DFT results

- NaCaAs in P4/nmm: PBEsol formation energy per atom -0.7 eV per atom